Calculated properties

HSE06 + SOC predicts that valence-band holes in MgZnSi$_2$P$_4$ [I-4] has a maximum power factor per unit relaxation time (PF/τ) for Seebeck magnitudes ≥ 100 μV/K at 300 K of 17 ×10¹⁰ W/(m K² s).